Computed values

compound	case	theory	remark	total electron-impact ionization cross section at 12 eV [Å²]	total electron-impact ionization cross section at 15 eV [Å²]	total electron-impact ionization cross section at 20 eV [Å²]	total electron-impact ionization cross section at 30 eV [Å²]	total electron-impact ionization cross section at 50 eV [Å²]	total electron-impact ionization cross section at 70 eV [Å²]
gaseous GeMe3(CF3)	name: trimethyl(trifluoromethyl)germane	binary-encounter-Bethe (BEB) theory on Hartree-Fock orbitals with an ωB97M-V threshold	not checked against measurements	0.297	1.19	4.04	9.15	14.0	15.4
gaseous GaO2	name: gallium dioxide	binary-encounter-Bethe (BEB) theory on Hartree-Fock orbitals with an ωB97M-V threshold	not checked against measurements	0.0792	0.582	1.62	3.19	4.75	5.32